Computed values

| compound | method | result |
|---|---|---|
| O/Ag(1 ML)/Rh/Ag(111) system subjected to +1% strain | PET-MAD (a learned potential) | ΔE$_{ads}$(O, θ = 1/4 ML) -1.37 eV; incremental adsorption energy of O from 1/4 to 1/2 ML coverage -0.386 eV; adsorption energy E$_{ads}$ of the O added between 1/2 and 1 ML 0.7 eV; ω$_{⊥}$ of adsorbed O at θ = 1/4 ML 386 cm⁻¹ |
| chemisorbed O on 1 ML Re/Os(0001) strained by +2% | the mean of r2SCAN and BEEF-vdW | ΔE$_{ads}$(O, θ = 1/4 ML) -3.62 eV; incremental adsorption energy of O from 1/4 to 1/2 ML coverage -3.45 eV; adsorption energy E$_{ads}$ of the O added between 1/2 and 1 ML -3.13 eV; work function shift at 1/4 ML coverage -0.054 eV; ω$_{⊥}$ of adsorbed O at θ = 1/4 ML 529 cm⁻¹; layer inversion energy for the two outermost layers under adsorbed oxygen 0.26 eV per atom |
| oxygen on Pd(111) at +4% strain | HSE06 (VASP) | ΔE$_{ads}$(O, θ = 1/4 ML) -1.46 eV; incremental adsorption energy of O from 1/4 to 1/2 ML coverage -0.906 eV; work function shift at 1/4 ML coverage 0.72 eV |
| atomic oxygen on a -2% strained Ir(111) surface | BEEF-vdW (VASP, free layers: 2, layers: 6) | ΔE$_{ads}$(O, θ = 1/4 ML) -1.43 eV; incremental adsorption energy of O from 1/4 to 1/2 ML coverage -1.11 eV; adsorption energy E$_{ads}$ of the O added between 1/2 and 1 ML 0.0101 eV; work function shift at 1/4 ML coverage 0.38 eV; ω$_{⊥}$ of adsorbed O at θ = 1/4 ML 493 cm⁻¹ |
| oxygen on a monolayer of Mo on Pt on Mo(110) | PET-MAD (a learned potential) | ΔE$_{ads}$(O, θ = 1/4 ML) -5.49 eV; incremental adsorption energy of O from 1/4 to 1/2 ML coverage -5.14 eV; adsorption energy E$_{ads}$ of the O added between 1/2 and 1 ML -4.43 eV; ω$_{⊥}$ of adsorbed O at θ = 1/4 ML 460 cm⁻¹ |
| O* on the Tc monolayer of Tc/Re/Au(111) | PET-MAD (a learned potential) | ΔE$_{ads}$(O, θ = 1/4 ML) -5.01 eV; incremental adsorption energy of O from 1/4 to 1/2 ML coverage -4.56 eV; adsorption energy E$_{ads}$ of the O added between 1/2 and 1 ML -3.97 eV; ω$_{⊥}$ of adsorbed O at θ = 1/4 ML 521 cm⁻¹ |
| oxygen on a monolayer of Pt on Os(0001) at +4.5% strain | the mean of r2SCAN and BEEF-vdW | ΔE$_{ads}$(O, θ = 1/4 ML) -0.836 eV; incremental adsorption energy of O from 1/4 to 1/2 ML coverage -0.564 eV; adsorption energy E$_{ads}$ of the O added between 1/2 and 1 ML 0.479 eV; ω$_{⊥}$ of adsorbed O at θ = 1/4 ML 413 cm⁻¹; layer inversion energy for the two outermost layers under adsorbed oxygen 0.17 eV per atom |
| atomic oxygen on a +3% strained Nb(110) surface | PET-MAD (a learned potential) | ΔE$_{ads}$(O, θ = 1/4 ML) -5.96 eV; incremental adsorption energy of O from 1/4 to 1/2 ML coverage -5.81 eV; adsorption energy E$_{ads}$ of the O added between 1/2 and 1 ML -5.27 eV; ω$_{⊥}$ of adsorbed O at θ = 1/4 ML 471 cm⁻¹ |
| oxygen on V(110) | HSE06 (our DFT code) | ΔE$_{ads}$(O, θ = 1/4 ML) -5.72 eV; incremental adsorption energy of O from 1/4 to 1/2 ML coverage -4.64 eV; adsorption energy E$_{ads}$ of the O added between 1/2 and 1 ML -3.51 eV; work function shift at 1/4 ML coverage -0.40 eV |
| chemisorbed O on 1 ML Ru/Ir(111) strained by +8% | r2SCAN (our DFT code) | ΔE$_{ads}$(O, θ = 1/4 ML) -3.32 eV; ω$_{⊥}$ of adsorbed O at θ = 1/4 ML 405 cm⁻¹ |
| oxygen on Pt(111) at +2.3% strain | BEEF-vdW (Quantum ESPRESSO) | ΔE$_{ads}$(O, θ = 1/4 ML) -1.27 eV; incremental adsorption energy of O from 1/4 to 1/2 ML coverage -0.811 eV; work function shift at 1/4 ML coverage 0.21 eV; ω$_{⊥}$ of adsorbed O at θ = 1/4 ML 397 cm⁻¹ |
| atomic oxygen on a +2% strained Au(111) surface | r2SCAN (VASP) | ΔE$_{ads}$(O, θ = 1/4 ML) -0.312 eV; work function shift at 1/4 ML coverage 0.49 eV |
| O/Rh(111) | r2SCAN (VASP, four layers) | ΔE$_{ads}$(O, θ = 1/4 ML) -2.08 eV; ω$_{⊥}$ of adsorbed O at θ = 1/4 ML 484 cm⁻¹ |
| O/Al(1 ML)/Mo/Al(111) system subjected to +2% strain | PET-MAD (a learned potential) | ΔE$_{ads}$(O, θ = 1/4 ML) -5.53 eV; incremental adsorption energy of O from 1/4 to 1/2 ML coverage -5.44 eV; adsorption energy E$_{ads}$ of the O added between 1/2 and 1 ML -6.42 eV; ω$_{⊥}$ of adsorbed O at θ = 1/4 ML 349 cm⁻¹ |
| oxygen on Ag(111) at -2% strain | r2SCAN (our DFT code) | ΔE$_{ads}$(O, θ = 1/4 ML) -0.326 eV; work function shift at 1/4 ML coverage 1.22 eV |
| O adsorbed on monolayer Al on Ta(110) | HSE06 (our DFT code) | ΔE$_{ads}$(O, θ = 1/4 ML) -4.57 eV; work function shift at 1/4 ML coverage -0.16 eV |
| oxygen on a monolayer of Tc on Ru(0001) | r2SCAN (VASP, four layers) | ΔE$_{ads}$(O, θ = 1/4 ML) -3.84 eV; incremental adsorption energy of O from 1/4 to 1/2 ML coverage -3.48 eV; adsorption energy E$_{ads}$ of the O added between 1/2 and 1 ML -3.08 eV; work function shift at 1/4 ML coverage 0.15 eV; ω$_{⊥}$ of adsorbed O at θ = 1/4 ML 534 cm⁻¹ |
| O adsorbed on monolayer Ti on Au(111) | r2SCAN (our DFT code) | ΔE$_{ads}$(O, θ = 1/4 ML) -6.62 eV; work function shift at 1/4 ML coverage 0.02 eV |
| -4.9%-strained Re/Ir/Pd(111) surface (one Re layer) with adsorbed oxygen | r2SCAN (our DFT code, k points: 12) | ΔE$_{ads}$(O, θ = 1/4 ML) -3.29 eV; incremental adsorption energy of O from 1/4 to 1/2 ML coverage -3.20 eV; adsorption energy E$_{ads}$ of the O added between 1/2 and 1 ML -2.93 eV; ω$_{⊥}$ of adsorbed O at θ = 1/4 ML 571 cm⁻¹ |
| chemisorbed O on 1 ML Re/Ru(0001) strained by -2% | PET-MAD (a learned potential) | ΔE$_{ads}$(O, θ = 1/4 ML) -3.99 eV; incremental adsorption energy of O from 1/4 to 1/2 ML coverage -4.13 eV; adsorption energy E$_{ads}$ of the O added between 1/2 and 1 ML -3.61 eV; ω$_{⊥}$ of adsorbed O at θ = 1/4 ML 552 cm⁻¹ |
| atomic oxygen on a Ru monolayer on Os/Ru(0001) | the mean of r2SCAN and BEEF-vdW | ΔE$_{ads}$(O, θ = 1/4 ML) -2.78 eV; incremental adsorption energy of O from 1/4 to 1/2 ML coverage -2.21 eV; adsorption energy E$_{ads}$ of the O added between 1/2 and 1 ML -1.60 eV; work function shift at 1/4 ML coverage 0.24 eV; ω$_{⊥}$ of adsorbed O at θ = 1/4 ML 487 cm⁻¹; layer inversion energy for the two outermost layers under adsorbed oxygen 0.17 eV per atom |
| O adsorbed on monolayer Rh on Ir(111) | the mean of r2SCAN and BEEF-vdW | ΔE$_{ads}$(O, θ = 1/4 ML) -1.97 eV; incremental adsorption energy of O from 1/4 to 1/2 ML coverage -1.59 eV; adsorption energy E$_{ads}$ of the O added between 1/2 and 1 ML -0.814 eV; work function shift at 1/4 ML coverage 0.56 eV; ω$_{⊥}$ of adsorbed O at θ = 1/4 ML 462 cm⁻¹; layer inversion energy for the two outermost layers under adsorbed oxygen 0.17 eV per atom |
| O/Fe(1 ML)/Cu/Fe(110) system subjected to +7% strain | r2SCAN (VASP) | ΔE$_{ads}$(O, θ = 1/4 ML) -4.00 eV; incremental adsorption energy of O from 1/4 to 1/2 ML coverage -3.05 eV; adsorption energy E$_{ads}$ of the O added between 1/2 and 1 ML -1.63 eV; ω$_{⊥}$ of adsorbed O at θ = 1/4 ML 424 cm⁻¹ |
| oxygen on a monolayer of Pd on Ir(111) | BEEF-vdW (VASP, free layers: 2, layers: 4) | ΔE$_{ads}$(O, θ = 1/4 ML) -0.964 eV; incremental adsorption energy of O from 1/4 to 1/2 ML coverage -0.115 eV; work function shift at 1/4 ML coverage 0.93 eV; ω$_{⊥}$ of adsorbed O at θ = 1/4 ML 442 cm⁻¹ |
| oxygen on a monolayer of Ni on Rh(111) | r2SCAN (our DFT code) | ΔE$_{ads}$(O, θ = 1/4 ML) -2.87 eV; incremental adsorption energy of O from 1/4 to 1/2 ML coverage -2.26 eV; adsorption energy E$_{ads}$ of the O added between 1/2 and 1 ML -1.12 eV; work function shift at 1/4 ML coverage 0.51 eV; ω$_{⊥}$ of adsorbed O at θ = 1/4 ML 385 cm⁻¹ |
| oxygen on Be(0001) | HSE06 (our DFT code) | ΔE$_{ads}$(O, θ = 1/4 ML) -3.90 eV; incremental adsorption energy of O from 1/4 to 1/2 ML coverage -3.69 eV; adsorption energy E$_{ads}$ of the O added between 1/2 and 1 ML -1.67 eV |
| O adsorbed on monolayer Zn on Os(0001) | PET-MAD (a learned potential) | ΔE$_{ads}$(O, θ = 1/4 ML) -3.19 eV; incremental adsorption energy of O from 1/4 to 1/2 ML coverage -2.92 eV; adsorption energy E$_{ads}$ of the O added between 1/2 and 1 ML -0.643 eV; ω$_{⊥}$ of adsorbed O at θ = 1/4 ML 385 cm⁻¹ |
| oxygen on a monolayer of Pt on Os on Tc(0001) at +4% strain | BEEF-vdW (Quantum ESPRESSO, free layers: 2, layers: 4) | ΔE$_{ads}$(O, θ = 1/4 ML) -0.947 eV; incremental adsorption energy of O from 1/4 to 1/2 ML coverage -0.462 eV; adsorption energy E$_{ads}$ of the O added between 1/2 and 1 ML 0.396 eV; ω$_{⊥}$ of adsorbed O at θ = 1/4 ML 405 cm⁻¹ |
| oxygen on Tc(0001) | BEEF-vdW (VASP) | ΔE$_{ads}$(O, θ = 1/4 ML) -3.44 eV; incremental adsorption energy of O from 1/4 to 1/2 ML coverage -3.23 eV; adsorption energy E$_{ads}$ of the O added between 1/2 and 1 ML -2.85 eV; work function shift at 1/4 ML coverage 0.29 eV |
| O* on the Ir monolayer of Ir/Cd/Ag(111) | BEEF-vdW (Quantum ESPRESSO) | ΔE$_{ads}$(O, θ = 1/4 ML) -2.64 eV; incremental adsorption energy of O from 1/4 to 1/2 ML coverage -1.76 eV; adsorption energy E$_{ads}$ of the O added between 1/2 and 1 ML -1.36 eV; work function shift at 1/4 ML coverage 0.19 eV; ω$_{⊥}$ of adsorbed O at θ = 1/4 ML 375 cm⁻¹ |
| O adsorbed on monolayer Tc on Au(111) | PET-MAD (a learned potential) | ΔE$_{ads}$(O, θ = 1/4 ML) -6.05 eV; incremental adsorption energy of O from 1/4 to 1/2 ML coverage -4.26 eV; adsorption energy E$_{ads}$ of the O added between 1/2 and 1 ML -3.92 eV; ω$_{⊥}$ of adsorbed O at θ = 1/4 ML 549 cm⁻¹ |
| O adsorbed on monolayer V on W(110) | PET-MAD (a learned potential) | ΔE$_{ads}$(O, θ = 1/4 ML) -6.31 eV; incremental adsorption energy of O from 1/4 to 1/2 ML coverage -5.96 eV; adsorption energy E$_{ads}$ of the O added between 1/2 and 1 ML -5.03 eV; ω$_{⊥}$ of adsorbed O at θ = 1/4 ML 497 cm⁻¹ |